DFT results

Formula & Symmetry & Functional & −ε′/ε″ (1550 nm) & 1550 nm reflectivity [%] & Reflectance contrast between polarisations at 1550 nm [points] \\
\hline
BiTe & P-3m1, No. 164 & r²SCAN+rVV10 & 0.00 & 54 & 3 \\